Computed values

We ran rev-vdW-DF2 on an ordered monolayer of the carboxylic acid C11H5F17O2 (R-COOH → RCOO* + ½ H2, R = 1H,1H,2H,2H-perfluorodecyl) on uncoated RuAl(110) substrate (areal density 3.19 nm⁻², 2-molecule supercell) (remark: r2SCAN+rVV10's magnetism here may be an artefact) and found that its number of gauche bonds in the tails is 0 per cell, its mean number of bonds to the surface is 2 per molecule and its mean bond length from the molecule's O to the surface's Ru is 2.11 Å.